Formula	System	Method	Remark	Result
Pd substituting for W in amorphous W2N	mean value over the sites sampled	RPBE on r2SCAN geometries	not checked against measurements; a learned potential made the glass; some hops end in hardly any well; sites were chosen for an easy hop of the host's atom	migration barrier into a neighboring W vacancy 0.98 eV; activation energy of the vacancy hop relative to that of W itself (difference in barriers minus vacancy binding) -0.66 eV
low-density a-InGaZnO4 (ρ = 5.24 g/cm³)	O atom (neighbours Ga at 1.84 Å (which has 3 O), Zn at 1.99 Å (4 O), In at 2.06 Å (6 O); 3.07 Å from the defect) at an O vacancy holding one H (charge 0; as H on metal; the missing O was bonded to 1 Ga and 2 Zn; nearest metals Ga at 1.8 Å, Zn at 1.9 Å, Zn at 2.1 Å, Zn at 2.8 Å and Zn at 3.8 Å)	r2SCAN meta-GGA	a learned potential made the glass; it may ionize in a larger cell; this form is never the stable one in HSE06	local s spin magnetization inside the PAW sphere 0.007 electrons; α minus β p-electron population in the atom's PAW sphere 0.095 electrons